{"formula": "near-interface N dangling bond with mixed back bonds (two Ga, one Al) for Si₃N₄ on polar-oriented Al₀.₂₅Ga₀.₇₅N", "case": "0.8 Å into the Al0.25Ga0.75N from interface 2, the N face, (000-1), of Al0.25Ga0.75N against Si3N4, total charge 0, reaction: N• + H2 → N-H + H", "xc": "hybrid DFT (HSE06)", "remark": "one path at one site in one model; the released atom ends up bonded, not free; more than one step, with one saddle converged; not checked against measurements", "relative energy of the transition state (zero: separated neutral dangling bond and H₂ gas molecule) [eV]": 0.54}